DFT results

Task: estimate the PBEsol result for a neutral N vacancy in wurtzite GaN (space group P63mc) (36-atom cell) (remark: doubtful).
Answer: net μ$_{spin}$ per cell 0.410 Bohr magnetons and maximum spin magnetic moment on a single atom 0.034 Bohr magnetons

Task: estimate the PBE+D3(BJ) result for Bi on the Se site (next to 3 Pt) in Sn$_2$PtS$_4$Se$_2$ (space group P3m1, trigonal) (substituted fraction x = 1/8) (remark: doubtful: the moment doesn't fit the electron count, so bands are partly filled on this k-mesh).
Answer: net μ$_{spin}$ per cell 0.697 Bohr magnetons and maximum spin magnetic moment on a single atom 0.138 Bohr magnetons

Task: estimate the AM05 result for N substituting for O in LaOH (space group P4/nmm) (1 in 8) (remark: doubtful).
Answer: net μ$_{spin}$ per cell 0.984 Bohr magnetons

Task: estimate the PBEsol result for Sb on the Mg site in MgCd$_2$Se$_3$ (space group P2$_1$, monoclinic) (substituted fraction x = 1/4) (remark: doubtful: the moment doesn't fit the electron count, so bands are partly filled on this k-mesh).
Answer: net μ$_{spin}$ per cell 0.889 Bohr magnetons and maximum spin magnetic moment on a single atom 0.224 Bohr magnetons